DFT results

## HgGaPaBr6 (P-31c, trigonal)
r2SCAN+rVV10 results
Vzz at the Ga nucleus: 0.168 ×10²¹ V/m²
Ga-site field-gradient asymmetry parameter: 0.00
unsigned quadrupole coupling constant (QCC) of Ga: 0.696 MHz
max. NQR freq. (Ga): 0.348 MHz
Vzz at the Pa nucleus: 2.42 ×10²¹ V/m²
Pa-site field-gradient asymmetry parameter: 0.00

## Ac2VN3 (C2/c, monoclinic)
r2SCAN results
Vzz at the V nucleus: -3.38 ×10²¹ V/m²
V-site field-gradient asymmetry parameter: 0.58
unsigned quadrupole coupling constant (QCC) of V: 4.25 MHz
max. NQR freq. (V): 0.878 MHz

## PaVSiO6 (P312, trigonal)
r2SCAN results
Vzz at the O nucleus: -4.61 ×10²¹ V/m²
O-site field-gradient asymmetry parameter: 0.87
unsigned quadrupole coupling constant (QCC) of O: 2.85 MHz
max. NQR freq. (O): 0.770 MHz

## Ca2BeGe2O7 (P-421m, tetragonal)
r2SCAN results
Vzz at the Ca nucleus: -2.84 ×10²¹ V/m²
Ca-site field-gradient asymmetry parameter: 0.12
unsigned quadrupole coupling constant (QCC) of Ca: 2.81 MHz
max. NQR freq. (Ca): 0.600 MHz
Vzz at the Be nucleus: 0.056 ×10²¹ V/m²
Be-site field-gradient asymmetry parameter: 0.00

## SrIn4Ga (Cmcm)
r2SCAN results
Vzz at the Sr nucleus: 1.56 ×10²¹ V/m²
Sr-site field-gradient asymmetry parameter: 0.68
unsigned quadrupole coupling constant (QCC) of Sr: 11.5 MHz
max. NQR freq. (Sr): 1.85 MHz
Vzz at the Ga nucleus: 1.16 ×10²¹ V/m²
Ga-site field-gradient asymmetry parameter: 0.78

## RuRhPt6 (C2/m, monoclinic)
r2SCAN results
Vzz at the Ru nucleus: -0.73 ×10²¹ V/m²
Ru-site field-gradient asymmetry parameter: 0.66
unsigned quadrupole coupling constant (QCC) of Ru: 8.13 MHz
max. NQR freq. (Ru): 2.28 MHz
Vzz at the Rh nucleus: 1.38 ×10²¹ V/m²
Rh-site field-gradient asymmetry parameter: 0.46

## CaMnGe2O7 (C2)
r2SCAN+U results
Vzz at the Ca nucleus: -5.83 ×10²¹ V/m²
Ca-site field-gradient asymmetry parameter: 0.84
unsigned quadrupole coupling constant (QCC) of Ca: 5.76 MHz
max. NQR freq. (Ca): 1.14 MHz
Vzz at the Mn nucleus: -5.77 ×10²¹ V/m²
Mn-site field-gradient asymmetry parameter: 0.02

## AgCoIO6 (C2, monoclinic)
r2SCAN results
Vzz at the Ag nucleus: -9.92 ×10²¹ V/m²
Ag-site field-gradient asymmetry parameter: 0.10
Vzz at the Co nucleus: -2.49 ×10²¹ V/m²
Co-site field-gradient asymmetry parameter: 0.47
unsigned quadrupole coupling constant (QCC) of Co: 25.2 MHz
max. NQR freq. (Co): 5.29 MHz

## Na2HF (R-3m)
r2SCAN results
Vzz at the Na nucleus: 0.015 ×10²¹ V/m²
Na-site field-gradient asymmetry parameter: 0.00
unsigned quadrupole coupling constant (QCC) of Na: 0.038 MHz
max. NQR freq. (Na): 0.019 MHz
Vzz at the H nucleus: 0.018 ×10²¹ V/m²
H-site field-gradient asymmetry parameter: 0.00

## Y2Sc2Sn2N (I4/mmm, tetragonal)
r2SCAN results
Vzz at the Y nucleus: -3.42 ×10²¹ V/m²
Y-site field-gradient asymmetry parameter: 0.00
Vzz at the Sc nucleus: -7.20 ×10²¹ V/m²
Sc-site field-gradient asymmetry parameter: 0.23
unsigned quadrupole coupling constant (QCC) of Sc: 38.3 MHz
max. NQR freq. (Sc): 8.16 MHz

## Mg3GaBi2 (C2/m, monoclinic)
r2SCAN+rVV10 results
Vzz at the Ga nucleus: -6.95 ×10²¹ V/m²
Ga-site field-gradient asymmetry parameter: 0.35
unsigned quadrupole coupling constant (QCC) of Ga: 28.7 MHz
max. NQR freq. (Ga): 14.6 MHz
Vzz at the Bi nucleus: 10.3 ×10²¹ V/m²
Bi-site field-gradient asymmetry parameter: 0.90

## CeSBr3 (C2/m, monoclinic)
r2SCAN+U results
Vzz at the S nucleus: -17.1 ×10²¹ V/m²
S-site field-gradient asymmetry parameter: 0.77
unsigned quadrupole coupling constant (QCC) of S: 28.6 MHz
max. NQR freq. (S): 15.7 MHz